Simulation summary

Within LAK on r²SCAN geometries, an O atom (bonded to 1 In, 1 Ga and 1 Zn; 3.98 Å from the defect) at interstitial H (charge +1; as a hydroxyl; nearest metals Zn at 2.4 Å, Zn at 2.4 Å, In at 2.6 Å, Zn at 2.7 Å and In at 2.9 Å) in melt-quenched amorphous InGaZnO₄ (quench rate 3 K/ps) (remark: such values missed their lab check; a learned potential made the glass) is found to have a quadrupole coupling C_Q of ¹⁷O of 5.19 MHz.